Computed values

Formula  Space group  System  Theory  Remark  Result
WSi2  I4/mmm  randomly distributed substitutional W on Si sites, 3.2 per 100 lattice sites, or 5% of the Si sites  PBEsol  -  density 10.4 g/cm³; volume change from the perfect crystal with as many sites (uncertain by 0.5 points or more) 1.6 %
Ba-doped tetragonal (P42/nmc) HfO2 with Ba on 6.25% of cation sites and compensating vacancies on 3.12% of O sites  -  clamped to the polar phase's (001) plane at +2% biaxial strain, in its own lowest orientation, one quasi-random Hf30Ba2O62 cell  r2SCAN+rVV10  the tetragonal cell is distorted, and is tetragonal only on average  density 9.885 g/cm³; effective polar phonon frequency 250 cm-1
TiAl  P4/mmm  randomly distributed substitutional Al on Ti sites, 11.8 per 100 lattice sites, or 24% of the Ti sites  PBEsol  -  density 3.68 g/cm³; volume change from the perfect crystal with as many sites (uncertain by 0.5 points or more) -0.1 %
P21/c ZrO2 with 12.5% of the cations replaced by Al and 12.5% by Nb  -  stress-free, one quasi-random Zr24Al4Nb4O64 cell  r2SCAN+rVV10  -  density 5.645 g/cm³; effective polar phonon frequency 341 cm-1
yttrium-doped HfO2, monoclinic P21/c polymorph, 6.25% cation-site substitution, 1.56% of O sites vacant as compensation  -  clamped to the polar phase's (001) plane at -2% biaxial strain, in its own lowest orientation, one quasi-random Hf30Y2O63 cell  r2SCAN+rVV10  -  density 10.109 g/cm³; effective polar phonon frequency 360 cm-1
wurtzite Ga0.75Sc0.25N with B on 8.33% of the cation sites  -  stress-free, one quasi-random Ga32Sc12B4N48 cell  r2SCAN+rVV10  -  density 5.151 g/cm³; effective polar phonon frequency (perpendicular to c) 526 cm-1; effective polar phonon frequency (along c) 503 cm-1
amorphous HfSi2  -  melt-quenched  PBEsol  a learned potential made the glass  density 7.90 g/cm³; volume change from the Cmcm crystal with as many atoms (uncertain by 0.5 points or more) 3.5 %
solid Ti(C5H5)2(CH3Se)2 (CH3Se has SMILES C[Se-])  -  molecular crystal, space group P41212, 4 formula units per primitive cell  rev-vdW-DF2  -  density 1.926 g/cm³; lattice constant a 9.374 Å; lattice constant c 14.367 Å; lowest optical phonon wavenumber at Γ 18 cm-1
lutetium-doped ZrO2, monoclinic P21/c polymorph, 6.25% cation-site substitution, 1.56% of O sites vacant as compensation  -  clamped to the polar phase's (001) plane at -2% biaxial strain, in its own lowest orientation, one quasi-random Zr30Lu2O63 cell  r2SCAN+rVV10  -  density 6.212 g/cm³; effective polar phonon frequency 365 cm-1
Al3Zr  I4/mmm  randomly placed Zr vacancies, D023 structure, 2.9 per 100 lattice sites, or 12% of the Zr sites  PBEsol  -  density 3.97 g/cm³; volume change from the perfect crystal with as many sites (uncertain by 0.5 points or more) -1.0 %
CuAl2  I4/mcm  antisite disorder, long-range order parameter 0.89, where 1 is ordered and 0 random  PBEsol  -  density 4.48 g/cm³; volume change from the perfect crystal with as many sites (uncertain by 0.5 points or more) 0.3 %
Ca-doped tetragonal (P42/nmc) ZrO2 with Ca on 6.25% of cation sites and compensating vacancies on 3.12% of O sites  -  clamped to the polar phase's (111) plane at +2% biaxial strain, in its own lowest orientation, one quasi-random Zr30Ca2O62 cell  r2SCAN+rVV10  the tetragonal cell is distorted, and is tetragonal only on average  density 5.751 g/cm³; effective polar phonon frequency 248 cm-1